rhodium metal (Rh) in No. 225, atomic fluorine adsorbed on the (111) surface, vicinal (332) face without reconstruction, 12.3 Å terraces separated by close-packed B ledges (triangular microfacets), one F per 8.0 Å of ledge, occupying an hcp hollow at the centre of the terrace and bonding to 3 terrace Rh
functional: DFT (PBEsol)
remark: not checked against measurements; on a coarse k-mesh; may be a saddle
energy above its best site in the terrace's middle: 0.20 eV